Calculated properties

formula  space group  system  method  remark  result
tetragonal molybdenum digermanide  -  +1% (001) biaxial strain  PET-MAD-S 1.6 (machine-learned potential)  without LO-TO splitting  highest phonon wavenumber at q = 0 (without LO–TO splitting) 253 cm⁻¹
Zn5S2SeTe2  I-4m2  -  LDA  -  elastic stiffness constant C13 67.56 GPa; elastic stiffness constant C33 97.80 GPa; elastic stiffness constant C44 35.84 GPa; polycrystalline Poisson's ratio ν (Hill average) 0.347; polycrystalline P-wave velocity 4.579 km s⁻¹; polycrystalline shear wave velocity 2.214 km s⁻¹
orthorhombic lanthanum dititanate  Cmc2₁  -2.25% equibiaxial strain in (001), other strain components zero  rev-vdW-DF2  -  electron effective mass m* 1.38 m0
B2 CoTi  Pm3̄m  -  LDA  doubtful  electronic DOS in a window of about ±0.2 eV centered on the Fermi energy 1.303 states/eV per atom; mean carrier speed at the Fermi energy 3.378 10⁵ m/s
CdMg₄Te₅  R3m  -  MACE-MPA-0 (machine-learned potential)  -  ΔE_f -0.82 eV/atom
AlZnScO₄  R3m  +1.5% (0001) biaxial strain  LDA  -  electron effective mass m* 0.41 m0
Co₂LuB  P6₂22  -  PBE  -  net magnetization 0.00 μB per atom
Sn₅Ge  Cm  +2.4% (010) biaxial strain  GFN1-xTB (tight binding)  -  V/N 32.6 A^3/atom
In4Te2SeS  Cm  -  vdW-DF  doubtful: the gap is so narrow that the bands may be inverted  hole conductivity effective mass (directional harmonic mean) 0.264 m0
Mg7La  P4/mmm  +2% biaxial strain in the (001) plane, other dimensions held  SevenNet-l3i5 (machine-learned potential)  without LO-TO splitting  highest phonon wavenumber at q = 0 (without LO–TO splitting) 197 cm⁻¹
ZnMgSi₂O₆  R3  uniaxial strain ∥ [112̄0]: -1.2%  HSE06  -  calculated band gap 6.71 eV
Al₂Ga₃InP₆  Pm  -  PBE  -  minimum distance from In to its nearest neighbors 2.529 Å; distance from In to its farthest first-shell neighbor 2.557 Å